{"formula": "WAlN2", "sg": "Cm, monoclinic", "xc": "optB88-vdW", "theoretical band gap [eV]": 0.0}
{"formula": "β-cristobalite SiO2 (110) surface", "sg": "I-42d, tetragonal", "case": "5.3 Å film", "measured": "bulk SiO2 (phase not stated): band gap 9.0 eV (300 K)", "xc": "GGA-PBEsol", "theoretical band gap [eV]": 4.2}
{"formula": "AlN", "case": "(110)-oriented film, about 11 Å thick, with B for the outermost Al", "xc": "HSE06@PBE", "theoretical band gap [eV]": 2.6}
{"formula": "CsBrF (110) surface", "sg": "I4/mmm, tetragonal", "case": "9.1 Å film", "xc": "DFT-LDA", "theoretical band gap [eV]": 2.5}
{"formula": "Mg4PBr5 (10-10) surface", "sg": "P-62m, hexagonal", "case": "6.8 Å film", "xc": "PBE0@PBE", "theoretical band gap [eV]": 4.2}
{"formula": "ordered Zr0.5Ti0.5N (110) surface", "sg": "P4/mmm, tetragonal", "case": "6.6 Å film", "xc": "GGA-PBE", "theoretical band gap [eV]": 0.0}
{"formula": "ZrSn2GeSi2N8", "sg": "Pm, monoclinic", "xc": "HSE06@PBE", "theoretical band gap [eV]": 2.6}
{"formula": "Si6Ge3CSn2", "sg": "Cm", "xc": "r²SCAN", "theoretical band gap [eV]": 0.0}